Calculated properties

- NdRh3C in Pm-3m: r²SCAN spectral position of the reflectivity minimum 690 nm, reflectance R(λ_dip) 49 %
- monoclinic La3Pd2Ag4 in C2/m: r²SCAN Pd-site Vzz -10.5 ×10²¹ V/m², Pd-site field-gradient asymmetry parameter 0.93, unsigned quadrupole coupling constant (QCC) of Pd 168 MHz, highest Pd NQR frequency 44.9 MHz
- monoclinic Ni8Rh2Ge in C2/m: r²SCAN net magnetization 0.5 μ_B/atom
- orthorhombic ScIrGa2 in Cmcm: r²SCAN incompressibility 130 GPa